Computed values

| Compound | Symmetry | Case | Method | Remark | Result |
|---|---|---|---|---|---|
| tetragonal HfFeNiSi2 | #119 | uniaxial [001] strain of -1.6% | MS-B86bl | - | average DOS within approximately ±0.2 eV of the Fermi level 0.481 states/eV per atom; strain energy per atom 3.225 meV/atom; uniaxial stress (tension positive) -4.553 GPa |
| tetragonal CaAuZn3 | #107 | - | DFT (PBEsol) | - | wavenumber of the lowest-lying optical phonon at the Brillouin zone centre (negative if imaginary) 69.69 cm^-1; phonon resistivity ρph perpendicular to c at T = 300 K 13.07 uOhm cm; phonon-induced electrical resistivity in the c direction at 300 K 17.63 uOhm cm; electron-phonon coupling strength λ 0.527; electron mean free path λ (300 K) 7.444 nm |
| tetragonal SnGeSi6 | #111 | - | HSE06 hybrid DFT | - | computed Eg 0.7 eV |
| hexagonal YPd2Al | #194 | - | PET-OMat-S (machine-learned potential) | - | formation energy -0.9 eV/atom |
| tetragonal LaZnAl3 | #119 | - | MACE-MPA-0 (machine-learned potential) | - | elastic stiffness c44 38.18 GPa; Poisson's ratio from the Hill-averaged bulk and shear moduli 0.274; vL (polycrystal) 5.192 km s⁻¹; polycrystalline shear wave velocity 2.897 km s⁻¹; ΘD (elastic) 350.4 K |
| orthorhombic CsNO2 | #38 | - | r2SCAN meta-GGA | - | V/N 20 Å3/atom |
| CaAuCu4 | F-43m | - | WC | - | average DOS within approximately ±0.2 eV of the Fermi level 0.482 states/eV per atom |
| tetragonal ZnPbBi2 | #122 | - | r2SCAN meta-GGA | without LO-TO splitting | highest Γ-point phonon frequency 167 cm^-1 |
| rhombohedral Hg5S2Se3 | #160 | - | PET-OMat-S+D3(BJ) (machine-learned potential) | - | elastic stiffness c44 12.95 GPa; Poisson's ratio from the Hill-averaged bulk and shear moduli 0.366; vL (polycrystal) 3.018 km s⁻¹; polycrystalline shear wave velocity 1.387 km s⁻¹; ΘD (elastic) 153.1 K |
| cubic SrCaAuP | #216 | - | DFT (PBEsol) | - | formation energy -0.9 eV/atom |
| cubic Ba2TiNbO6 | #225 | external pressure of 4 GPa | DFT-LDA | - | average DOS within approximately ±0.2 eV of the Fermi level 0.207 states/eV per atom |
| hexagonal Ga2AlSb3 | #186 | - | PET-OMat-S (machine-learned potential) | - | lattice thermal conductivity (κxx + κyy + κzz)/3 at 300 K 19.57 W m-1 K-1; phonon thermal conductivity κph in the plane normal to c at 300 K 20.50 W m-1 K-1; c-axis lattice thermal conductivity at 300 K 17.71 W m-1 K-1; average lattice thermal conductivity of the isotopically pure crystal at 300 K 19.87 W m-1 K-1 |
| cubic CrIr3 | #221 | - | r2SCAN meta-GGA | - | average DOS within approximately ±0.2 eV of the Fermi level 0.664 states/eV per atom; Fermi-surface average of vF 6.115 10⁵ m/s; spin polarization around the Fermi energy 41.09 %; largest single-site spin moment (m_max) 2.389 Bohr magnetons |
| rhombohedral Rb3K3TeS2Se3 | #146 | uniaxial [1-100] strain of +1.5%, laterally clamped | DFT (PBEsol) | - | computed lowest direct bandgap 1.007 eV |
| HfVInN | P-3m1 | - | r2SCAN meta-GGA | - | computed Eg 0.0 eV |
| Li2ScRhO4 | P2/m | - | WC | doubtful | electron band mass 1.17 m_0 |